Computed values

PBEsol gives Sc$_\text{Cu}$ in stannite-type Cu$_{2}$ZnSnSe$_{4}$ (1 out of 10) a ΔE$_{sub}$ of -1.88 eV. PBEsol predicts that the (010) surface of La3Al3Si (Imm2) (8.8 Å film) has a mean density of states in a window of roughly ±0.2 eV centred on E$_{F}$ of 0.925 states/eV per atom. r²SCAN gives tetragonal CaMn$_{4}$Al$_{8}$ (#139) (remark: not the ground state; doubtful) a mean density of states in a window of roughly ±0.4 eV centred on E$_{F}$ of 0.658 states/eV per atom. HSE06 predicts that Rb2AgCrCl6 (Fm-3m) has a calculated widest gap in the density of states around E$_{F}$ of 2.676 eV, a calculated gap between the highest occupied and lowest unoccupied levels of 2.676 eV and a max. atomic spin moment m$_{s}$ of 2.904 μ_B. MACE-MPA-0 (machine-learned potential) gives Na3Ca2BiO6 (Fddd) a heat of formation of -2.07 eV per atom. HSEsol gives the hexagonal Ti$_{2}$TaZn$_{6}$ (10$\bar{1}$0) surface (#191) (6.3 Å thick film) a calculated E$_{g}$ of 0.00 eV. TM predicts that Cd substituting for Na in NaGaCl4 (P212121) (1 in 4) (remark: doubtful) has a cell spin magnetic moment of 0.500 μ_B and a max. atomic spin moment m$_{s}$ of 0.194 μ_B. r²SCAN gives the tetragonal Pd$_{5}$Ag$_{4}$Zn (110) surface (#123) (6.0 Å thick film) a mean nearest-neighbour distance of 2.714 Å, a slab thickness between the outermost nuclei of 4.290 Å and a closest atom–atom distance of 2.533 Å.